Computed values

GGA-PBEsol gives WTiO4 (No. 119) a bulk modulus of 195 GPa.
r²SCAN gives Ru3RhAl4 (No. 229) a bulk modulus of 220 GPa.
GGA-PBE gives TaRuN (P4/nmm) a bulk modulus of 293 GPa.
PET-OMat-S (machine-learned potential) gives TiNiSi4 (No. 166) a bulk modulus of 121 GPa.
LDA gives Mo2WSn6 (No. 21) a bulk modulus of 149 GPa.
GFN1-xTB (tight binding) predicts that Cu4IBr3 (P-43m) has a bulk modulus of 51 GPa.
r²SCAN predicts that CdInGaO4 (No. 74) has a bulk modulus of 160 GPa.
MACE-MPA-0+D3(BJ) (machine-learned potential) predicts that Na4Zn2SnGeO8 (P-1) has a bulk modulus of 110 GPa.
GGA-PBEsol predicts that HfZr2N3 (No. 164) has a bulk modulus of 275 GPa.
GFN1-xTB (tight binding) predicts that InGaAl4P4As2 (C2) has a bulk modulus of 68 GPa.
PET-OMat-S (machine-learned potential) gives ordered Ta0.5Nb0.5N (No. 187) a bulk modulus of 338 GPa.
PET-OMAD-S (machine-learned potential) predicts that Sc3In2GaN6 (No. 12) has a bulk modulus of 195 GPa.
MACE-MPA-0 (machine-learned potential) gives SnSi2CGe2 (No. 156) a bulk modulus of 82 GPa.
GGA-PBEsol gives ScInSiGeO7 (No. 1) a bulk modulus of 142 GPa.
SevenNet-l3i5 (machine-learned potential) gives In3Al2P2As3 (Cm) a bulk modulus of 59 GPa.
GGA-PBE predicts that ordered Ta0.5Nb0.5P (No. 8) has a bulk modulus of 197 GPa.